Zn$_2$TlCsSb$_2$ (P$\bar{3}$m1, No. 164), (11$\bar{2}$0) facet, 4.5 Å slab | r²SCAN | surface energy 0.35 J/m2
Ba$_2$PoMnO$_6$ (Fm$\bar{3}$m, No. 225), (110) facet, 11.6 Å slab | HSE06 (remark: not the ground state) | electron affinity 3.74 eV
CaSr$_2$Ba$_8$ (P$\bar{1}$, No. 2), neutral Sr vacancy defect, 33-atom supercell | r²SCAN+SOC | density of states within about 0.4 eV of the Fermi level 1.525 states/eV per atom
Bi$_2$IrSc$_4$ (I4/mcm, No. 140) | r²SCAN | lattice constant a 11.09 Å | lattice constant c 5.577 Å | density 7.653 g/cm³ | mean distance to the nearest neighbour 2.827 Å | shortest distance between two atoms 2.740 Å
Ir5RhCo8 (C2) | HSE06 (remark: doubtful: it includes the strain energy of another functional's geometry) | energy of mixing from Ir3Co4 and Rh3Co4 in the Imm2 structure -6.185 meV/atom
double perovskite Ba$_2$NaO$_6$I | r²SCAN | energy of formation -2.10 eV/atom
Mn$_7$Nb$_6$ (R$\bar{3}$m, No. 166) | r²SCAN | elastic constant C33 355.6 GPa | elastic constant C44 59.10 GPa | Poisson's ratio (Hill average) 0.369 | longitudinal speed of sound in a polycrystal 6.191 km/s | transverse speed of sound in a polycrystal 2.822 km/s | elastic Debye temperature 393.6 K
nickel(II) telluride (R3m, No. 160), Te-site P, 1 out of 15 | SevenNet-l3i5 (machine-learned potential) | substitution energy -0.47 eV
MgCoNi2C (P4/mmm), neutral Co-on-Mg antisite, 30-atom cell | PBEsol | density of states within about 0.4 eV of the Fermi level 0.780 states/eV per atom | spin polarisation near the Fermi level -19.08 % | net spin moment of the cell 4.213 μB | largest spin moment on one atom 2.107 μB
PbO2 (Pnma), Nb substituting for Pb, 1 in 8 | PBEsol | density of states within about 0.4 eV of the Fermi level 0.100 states/eV per atom
HfCdF$_6$ (Fm$\bar{3}$m, No. 225), (001) facet, 4.2 Å slab | HISS+SOC | calculated smallest direct gap 7.515 eV
Bi$_2$CoHf$_4$ (C2/c, No. 15) | r²SCAN | density of states within about 0.4 eV of the Fermi level 0.682 states/eV per atom
Ti3AuAl2 (Cmmm), (100) surface, 7.8 Å film | r²SCAN+D3(BJ)+SOC | work function 4.07 eV
ordered Mg$_{0.5}$Zn$_{0.5}$O (P2/m, No. 10), neutral O vacancy defect (next to 5 Mg and 1 Zn), 32-atom supercell, referenced to the pure elements | SevenNet-l3i5+D3(BJ) (machine-learned potential) | defect formation energy 6.32 eV
InAl4AsSb4 (R3m), (11-20) surface, 4.3 Å film | HSE06 | surface energy 0.45 J/m2
Cu$_2$MnGe (Cmcm, No. 63) | r²SCAN | spin polarisation near the Fermi level -19.04 % | largest spin moment on one atom 3.786 μB | energy of mixing from Mn3Ge and Cu3Ge in the P63/mmc structure -40.21 meV/atom
Pb$_6$S$_2$Se$_3$Te (C2/m, No. 12) | PBEsol | shear modulus (Hill average) 29.42 GPa | Young's modulus (Hill average) 74.45 GPa | Poisson's ratio (Hill average) 0.266
Al$_2$Ga$_5$As$_4$Sb$_3$ (P1, No. 1), neutral Sb-on-Ga antisite (site 5 of 5), 42-atom supercell | PBEsol | calculated gap between filled and empty levels 0.000 eV
SrZn2GaGe (Fmm2) | PBEsol | density of states within about 0.4 eV of the Fermi level 0.240 states/eV per atom
VTiTaO6 (P42nm) | SCAN+rVV10 | largest spin moment on one atom 1.765 μB
GaAu$_2$Mn (Pmmm, No. 47), neutral Au vacancy defect (site 2 of 2), 32-atom supercell, referenced to the pure elements | PET-OMat-S (machine-learned potential) | defect formation energy 0.53 eV
TaWSe2Te2 (P3m1), neutral Ta vacancy (next to 6 Se), 36-atom cell | r²SCAN+rVV10 (remark: doubtful: the result may have an error that comes from the set-up or the analysis) | mean outward shift of the defect site's first shell of neighbours 0.703 Å
Sn$_5$In (Cmmm, No. 65), (010) facet, 14.4 Å slab | LDA (remark: doubtful: it includes the strain energy of another functional's geometry) | surface energy 0.60 J/m2
CuBS$_2$ (I$\bar{4}$2d, No. 122), Cu-site Ru, 1 out of 10 | vdW-DF-C09 | net spin moment of the cell 1 μB | largest spin moment on one atom 0.615 μB
Ga$_5$RhLa (P4/mmm, No. 123), neutral La vacancy defect, 28-atom supercell | r²SCAN+SOC | density of states within about 0.4 eV of the Fermi level 0.361 states/eV per atom
Zn$_5$Sr (P6/mmm, No. 191) | PBEsol | density of states within about 0.4 eV of the Fermi level 0.379 states/eV per atom
PtMnF$_6$ (R$\bar{3}$, No. 148), (10$\bar{1}$0) facet, 7.6 Å slab | PBEsol (remark: not the ground state) | work function 6.98 eV
La4Ni3O8 (Fmmm), Al substituting for Ni (site 1 of 2), 1 in 6 | r²SCAN+rVV10 (remark: doubtful: the cells may be in different spin or electronic states, so their differences needn't come from the stated change) | substitution energy -3.47 eV
GaCu$_3$La$_2$Ge$_4$ (P$\bar{4}$m2, No. 115) | r²SCAN+D3(BJ) | density of states within about 0.4 eV of the Fermi level 0.245 states/eV per atom
Cd3Zn2S5 (R3m), P substituting for S (site 5 of 5), 20% P | HSE06 | calculated widest gap near the Fermi level 1.381 eV | calculated gap between filled and empty levels 0.000 eV
Pt$_3$IrHf$_{12}$ (Fm$\bar{3}$, No. 202) | r²SCAN-L (remark: doubtful: it includes the strain energy of another functional's geometry) | energy of formation -0.48 eV/atom
Mg2C (Fm-3m), Ga substituting for Mg, 1 in 16 | TASK | calculated widest gap near the Fermi level 1.217 eV | calculated gap between filled and empty levels 0.000 eV